Simulation summary

Calculations on SrPI (No. 107) with GGA-PBEsol yield a volume of 33.0 Å³ per atom.

Calculations on GeSi11 (R3) with DFT-LDA (remark: without LO-TO splitting) yield a highest zone-center phonon of 504 cm⁻¹.

Calculations on MgSnO2 (No. 129) with GGA-PBE yield an electron effective mass of 0.42 electron masses.

With r²SCAN, we obtain for Al5BN6 (P3m1) (at 10 GPa) a volume of 9.3 Å³ per atom.

Calculations on MnZn3SeTe3 (Amm2) with TASK yield a magnetic moment of 0.62 μB per atom.

Calculations on Pb2HfZrO6 (No. 87) with GGA-PBE yield a formation energy of -2.53 eV per atom.

With SCAN, we obtain for MgLiSn (F-43m) a formation energy of -0.12 eV per atom.

Calculations on V2NbN3 (P-3m1) with GGA-PBEsol yield a formation energy of -1.17 eV per atom.